Simulation summary

crystal & symmetry & functional & magnetic moment [μB per atom] \\
\hline
Zr2Mn3Os & P63/mmc & DFT-r2SCAN & 0.00 \\
Hf2TiN3 & P63/mmc & DFT-r2SCAN & 0.00 \\
Bi$_3$Te$_4$ & R$\bar{3}$m & DFT (LDA) & 0.00 \\
MoSc & Pmma & DFT-r2SCAN & 0.00 \\
LiCN & Pnma & r2SCAN+rVV10 & 0.00 \\
PtCd$_8$Hg$_7$Te$_8$S$_8$ & P1 & r2SCAN+rVV10 & 0.00 \\
MgCu$_2$SiS$_4$ & Pmn2$_1$ & HSE06+D3 & 0.00 \\
Pt$_8$Y$_3$Rb & R3m & DFT-r2SCAN & 0.00 \\